compound, space group, system, functional, remark, result
Ba4La4SbAs3, No. 38, -, DFT (PBEsol), doubtful: it relaxed to a cell whose proportions differ from the given one's by over 8%, volume 33.0 Å³ per atom
Sr5N2S2 (110), No. 12, 13.4-Å-thick slab, optB88-vdW, -, electron affinity 2.69 eV
CdHgZn2Se4, P1, "neutral Hg vacancy, 32-atom cell", DFT-LDA, doubtful, net spin moment of the cell 0.360 μB; largest spin moment on one atom 0.096 μB
Ca3Mg2Ga4 (010), No. 12, 9.0-Å-thick slab, DFT (PBEsol), -, work function 3.52 eV
Pb2Sn2TeSe3, Cm, -, HSE06 hybrid DFT, -, theoretical band gap 0.99 eV
MgCuInTe3, Cm, "(010) surface, 8.9 Å film", DFT (PBEsol), -, ionization potential 4.98 eV
RbKAuBi, No. 40, "Sn incorporated on the Bi sublattice (SnBi), substitution level 1/8", mBEEF, -, net spin moment of the cell 1 μB; largest spin moment on one atom 0.243 μB
CsCl2, I4/mmm, "(100) surface, 9.4 Å film", HSE12s, -, theoretical smallest direct gap 3.640 eV
Hf5SnSb2, No. 15, "Ge incorporated on the Sn sublattice (GeSn), substitution level 1/4", MS-PBEl, doubtful: it includes the strain energy of another functional's geometry, substitution energy -0.85 eV
Al3InN4, No. 221, -, r2SCAN meta-GGA, -, volume 9.6 Å³ per atom
Sc3In2Ga2N7, No. 160, -, PET-MAD-S 1.6 (machine-learned potential), -, energy of formation -0.96 eV per atom
YInGeS4, No. 4, "neutral antisite Y on the In sublattice (YIn), 28-atom host supercell, chemical potentials taken from the elemental phases", HSE06 hybrid DFT, doubtful: it includes the strain energy of another functional's geometry, defect formation energy -2.51 eV